We ran r2SCAN meta-GGA on the (001) IrLa2NiO6 surface (P21/c) (La2O2 termination above 2 O) and found that its work function is 2.52 eV.
When the (001) surface of HfTi2Pt4Sb4 (I-42m) (ending in half a plane of Pt over Sb, from the bulk band edges) is calculated with r2SCAN meta-GGA, the ionization energy is 4.71 eV.
When a Sm_Na center in F8Na2U (I4/mmm) is calculated with r2SCAN with HSE06 band edges (remark: further charges may be stable), the emission width at 300 K (hole capture at charge +1) is 0.48 eV.
When a Se_P center in Ag2Cd3P10 (R3m) (9b lattice site, (x, y, z) = (0.18, 0.82, 0.24), growth limit where this defect forms most easily) is calculated with r2SCAN with HSE06 band edges, the formation energy with Fermi level at valence band top (charge +1) is 0.61 eV, the formation energy with Fermi level at valence band top (charge 0) is 1.84 eV and the formation energy with Fermi level at valence band top (charge -1) is 3.16 eV.